Q: What does r2SCAN give for Co2 Mg1 O4 in Pnma?
A: The κ_ph,a (300 K, r2SCAN BTE) is 6.50 W m⁻¹ K⁻¹, the b-axis lattice thermal conductivity at room temperature from the Boltzmann transport equation with r2SCAN is 25.90 W m⁻¹ K⁻¹, the c-axis lattice thermal conductivity at room temperature from the Boltzmann transport equation with r2SCAN is 9.61 W m⁻¹ K⁻¹, the phonon MFP at 50% of cumulative κ_L at room temperature from the Boltzmann transport equation with r2SCAN is 22.5 nm, the isotopically pure average lattice thermal conductivity at room temperature (r2SCAN, BTE) is 14.22 W m⁻¹ K⁻¹ and the 4ph scattering rate Γ_4ph normalised by the total rate for heat-carrying modes at room temperature (BTE with r2SCAN force constants) is 9.7 %.

Q: What does r2SCAN+rVV10 give for Bi1 In1 S3 in P21/m?
A: The κ_ph,a (300 K, r2SCAN BTE) is 1.33 W m⁻¹ K⁻¹, the b-axis lattice thermal conductivity at room temperature from the Boltzmann transport equation with r2SCAN is 2.37 W m⁻¹ K⁻¹, the c-axis lattice thermal conductivity at room temperature from the Boltzmann transport equation with r2SCAN is 1.54 W m⁻¹ K⁻¹, the phonon MFP at 50% of cumulative κ_L at room temperature from the Boltzmann transport equation with r2SCAN is 24.0 nm, the isotopically pure average lattice thermal conductivity at room temperature (r2SCAN, BTE) is 1.74 W m⁻¹ K⁻¹ and the 4ph scattering rate Γ_4ph normalised by the total rate for heat-carrying modes at room temperature (BTE with r2SCAN force constants) is 9.0 %.

Task: estimate the r2SCAN result for Ag2 Ge1 Mg1 Te4 in Pc.
Answer: κ_ph,a (300 K, r2SCAN BTE) 0.79 W m⁻¹ K⁻¹, b-axis lattice thermal conductivity at room temperature from the Boltzmann transport equation with r2SCAN 0.67 W m⁻¹ K⁻¹, c-axis lattice thermal conductivity at room temperature from the Boltzmann transport equation with r2SCAN 0.83 W m⁻¹ K⁻¹, phonon MFP at 50% of cumulative κ_L at room temperature from the Boltzmann transport equation with r2SCAN 57.2 nm, isotopically pure average lattice thermal conductivity at room temperature (r2SCAN, BTE) 0.77 W m⁻¹ K⁻¹ and 4ph scattering rate Γ_4ph normalised by the total rate for heat-carrying modes at room temperature (BTE with r2SCAN force constants) 26.1 %

Task: estimate the r2SCAN+rVV10 result for AgCuGa2Te2Se2 in C2.
Answer: κ_ph,a (300 K, r2SCAN BTE) 2.20 W m⁻¹ K⁻¹, b-axis lattice thermal conductivity at room temperature from the Boltzmann transport equation with r2SCAN 1.92 W m⁻¹ K⁻¹, c-axis lattice thermal conductivity at room temperature from the Boltzmann transport equation with r2SCAN 2.30 W m⁻¹ K⁻¹, phonon MFP at 50% of cumulative κ_L at room temperature from the Boltzmann transport equation with r2SCAN 61.5 nm, isotopically pure average lattice thermal conductivity at room temperature (r2SCAN, BTE) 2.22 W m⁻¹ K⁻¹ and 4ph scattering rate Γ_4ph normalised by the total rate for heat-carrying modes at room temperature (BTE with r2SCAN force constants) 19.9 %

Task: estimate the r2SCAN+rVV10 result for Bi2 Cs5 P1 Sn1 in P21/c.
Answer: κ_ph,a (300 K, r2SCAN BTE) 0.34 W m⁻¹ K⁻¹, b-axis lattice thermal conductivity at room temperature from the Boltzmann transport equation with r2SCAN 0.28 W m⁻¹ K⁻¹, c-axis lattice thermal conductivity at room temperature from the Boltzmann transport equation with r2SCAN 0.34 W m⁻¹ K⁻¹, phonon MFP at 50% of cumulative κ_L at room temperature from the Boltzmann transport equation with r2SCAN 16.0 nm, isotopically pure average lattice thermal conductivity at room temperature (r2SCAN, BTE) 0.32 W m⁻¹ K⁻¹ and 4ph scattering rate Γ_4ph normalised by the total rate for heat-carrying modes at room temperature (BTE with r2SCAN force constants) 9.0 %

Task: estimate the r2SCAN+rVV10 result for La1 Pt1 Rh3 Sb1 Te3 Y3 in R3m.
Answer: κ_ph,a (300 K, r2SCAN BTE) 3.63 W m⁻¹ K⁻¹, b-axis lattice thermal conductivity at room temperature from the Boltzmann transport equation with r2SCAN 3.63 W m⁻¹ K⁻¹, c-axis lattice thermal conductivity at room temperature from the Boltzmann transport equation with r2SCAN 1.95 W m⁻¹ K⁻¹, phonon MFP at 50% of cumulative κ_L at room temperature from the Boltzmann transport equation with r2SCAN 25.1 nm, isotopically pure average lattice thermal conductivity at room temperature (r2SCAN, BTE) 3.08 W m⁻¹ K⁻¹ and 4ph scattering rate Γ_4ph normalised by the total rate for heat-carrying modes at room temperature (BTE with r2SCAN force constants) 6.0 %

Q: What does r2SCAN give for Al4 C2 S1 Se1 in I-4?
A: The κ_ph,a (300 K, r2SCAN BTE) is 32.61 W m⁻¹ K⁻¹, the b-axis lattice thermal conductivity at room temperature from the Boltzmann transport equation with r2SCAN is 32.61 W m⁻¹ K⁻¹, the c-axis lattice thermal conductivity at room temperature from the Boltzmann transport equation with r2SCAN is 34.96 W m⁻¹ K⁻¹, the phonon MFP at 50% of cumulative κ_L at room temperature from the Boltzmann transport equation with r2SCAN is 160.4 nm, the isotopically pure average lattice thermal conductivity at room temperature (r2SCAN, BTE) is 35.89 W m⁻¹ K⁻¹ and the 4ph scattering rate Γ_4ph normalised by the total rate for heat-carrying modes at room temperature (BTE with r2SCAN force constants) is 3.6 %.

Q: What does r2SCAN give for Gd1 H2 O2 Y1 in Pmc21 (remark: without scattering by spins)?
A: The κ_ph,a (300 K, r2SCAN BTE) is 16.90 W m⁻¹ K⁻¹, the b-axis lattice thermal conductivity at room temperature from the Boltzmann transport equation with r2SCAN is 13.30 W m⁻¹ K⁻¹, the c-axis lattice thermal conductivity at room temperature from the Boltzmann transport equation with r2SCAN is 15.97 W m⁻¹ K⁻¹, the isotopically pure average lattice thermal conductivity at room temperature (r2SCAN, BTE) is 15.55 W m⁻¹ K⁻¹ and the maximum directional lattice thermal conductivity at room temperature from the Boltzmann transport equation with r2SCAN is 16.90 W m⁻¹ K⁻¹.

In experiments on SiC (P63mc), the thermal conductivity is 471 W/(m K) (4H, single crystal, in the basal plane, 300 K, semi-insulating) and the thermal conductivity is 324 W/(m K) (4H, single crystal, along c, 300 K, semi-insulating).
Task: estimate the r2SCAN result for 4H-SiC in P63mc.
Answer: κ_ph,a (300 K, r2SCAN BTE) 429.51 W m⁻¹ K⁻¹, b-axis lattice thermal conductivity at room temperature from the Boltzmann transport equation with r2SCAN 429.51 W m⁻¹ K⁻¹, c-axis lattice thermal conductivity at room temperature from the Boltzmann transport equation with r2SCAN 341.58 W m⁻¹ K⁻¹, phonon MFP at 50% of cumulative κ_L at room temperature from the Boltzmann transport equation with r2SCAN 727.4 nm, isotopically pure average lattice thermal conductivity at room temperature (r2SCAN, BTE) 451.33 W m⁻¹ K⁻¹ and 4ph scattering rate Γ_4ph normalised by the total rate for heat-carrying modes at room temperature (BTE with r2SCAN force constants) 1.1 %

Q: What does r2SCAN give for Cu4 O8 Ra1 Sr1 in Pmmm?
A: The κ_ph,a (300 K, r2SCAN BTE) is 21.46 W m⁻¹ K⁻¹, the b-axis lattice thermal conductivity at room temperature from the Boltzmann transport equation with r2SCAN is 2.23 W m⁻¹ K⁻¹, the c-axis lattice thermal conductivity at room temperature from the Boltzmann transport equation with r2SCAN is 2.88 W m⁻¹ K⁻¹, the phonon MFP at 50% of cumulative κ_L at room temperature from the Boltzmann transport equation with r2SCAN is 10.9 nm, the isotopically pure average lattice thermal conductivity at room temperature (r2SCAN, BTE) is 9.01 W m⁻¹ K⁻¹ and the 4ph scattering rate Γ_4ph normalised by the total rate for heat-carrying modes at room temperature (BTE with r2SCAN force constants) is 10.1 %.

Q: What does r2SCAN give for BaLaGa3O7 in Cmm2?
A: The κ_ph,a (300 K, r2SCAN BTE) is 1.97 W m⁻¹ K⁻¹, the b-axis lattice thermal conductivity at room temperature from the Boltzmann transport equation with r2SCAN is 1.68 W m⁻¹ K⁻¹, the c-axis lattice thermal conductivity at room temperature from the Boltzmann transport equation with r2SCAN is 1.82 W m⁻¹ K⁻¹, the phonon MFP at 50% of cumulative κ_L at room temperature from the Boltzmann transport equation with r2SCAN is 17.6 nm, the isotopically pure average lattice thermal conductivity at room temperature (r2SCAN, BTE) is 1.83 W m⁻¹ K⁻¹ and the 4ph scattering rate Γ_4ph normalised by the total rate for heat-carrying modes at room temperature (BTE with r2SCAN force constants) is 17.9 %.

Task: estimate the r2SCAN result for Cd1 Ge1 In2 N4 in Pnma.
Answer: κ_ph,a (300 K, r2SCAN BTE) 19.79 W m⁻¹ K⁻¹, b-axis lattice thermal conductivity at room temperature from the Boltzmann transport equation with r2SCAN 25.62 W m⁻¹ K⁻¹, c-axis lattice thermal conductivity at room temperature from the Boltzmann transport equation with r2SCAN 22.26 W m⁻¹ K⁻¹, phonon MFP at 50% of cumulative κ_L at room temperature from the Boltzmann transport equation with r2SCAN 282.2 nm, isotopically pure average lattice thermal conductivity at room temperature (r2SCAN, BTE) 23.37 W m⁻¹ K⁻¹ and 4ph scattering rate Γ_4ph normalised by the total rate for heat-carrying modes at room temperature (BTE with r2SCAN force constants) 4.7 %